Calculated properties

With PBEsol, we obtain for CsAgCl3 (#139) (r2SCAN-relaxed structure) (remark: without dispersion, so weakly bound layers or chains may lie too far apart) a mean Fermi velocity of 4.95 ×10⁵ m/s.

With LAK, we obtain for LaGa2 (P6/mmm) (r2SCAN structure) (remark: the lattice has imaginary phonons at 295 K in one or more functionals) a mean Fermi velocity of 5.82 ×10⁵ m/s.

With HSE06, we obtain for dihafnium silicide (Hf2Si) (#140) (r2SCAN-relaxed structure) a mean Fermi velocity of 6.34 ×10⁵ m/s.

With HSE06, we obtain for Zr6PtSb2 (#189) (r2SCAN-relaxed structure) a mean Fermi velocity of 4.68 ×10⁵ m/s.

Calculations on ZrCd (#129) (r2SCAN-relaxed structure) with HSE06 yield a mean Fermi velocity of 6.21 ×10⁵ m/s.

Calculations on Rh2B (#62) (r2SCAN-relaxed structure, b < a < c) with LAK yield a mean Fermi velocity of 2.82 ×10⁵ m/s.

With HSE06, we obtain for LaPt (#63) (r²SCAN geometry, a < c < b setting) a mean Fermi velocity of 7.35 ×10⁵ m/s.

With r2SCAN, we obtain for NiAs-type rhodium monotelluride (r2SCAN-relaxed structure) a mean Fermi velocity of 6.90 ×10⁵ m/s.

Calculations on barium (Ba) (#225) (r2SCAN-relaxed structure) with LAK (remark: the lattice has imaginary phonons at 295 K in one or more functionals) yield a mean Fermi velocity of 3.11 ×10⁵ m/s.

With LAK, we obtain for B2 ScAg (#221) (r2SCAN-relaxed structure) a mean Fermi velocity of 6.07 ×10⁵ m/s.

With HSE06, we obtain for Mg4Rh7P6 (#229) (r2SCAN-relaxed structure) a mean Fermi velocity of 4.33 ×10⁵ m/s.

Calculations on LuNi2Si2 (I4/mmm) (r2SCAN structure) with LAK yield a mean Fermi velocity of 5.23 ×10⁵ m/s.

With r2SCAN+SOC, we obtain for CsCl-type LuPd (r2SCAN-relaxed structure) a mean Fermi velocity of 8.60 ×10⁵ m/s.

Calculations on BaZnPb (#194) (r2SCAN-relaxed structure) with LAK yield a mean Fermi velocity of 4.28 ×10⁵ m/s.

With LAK, we obtain for CsCu4S3 (P4/mmm) (r2SCAN structure) a mean Fermi velocity of 2.43 ×10⁵ m/s.

Calculations on NaGe6As6 (C2/m) (r2SCAN structure, axes b < c < a) with r2SCAN yield a mean Fermi velocity of 4.67 ×10⁵ m/s.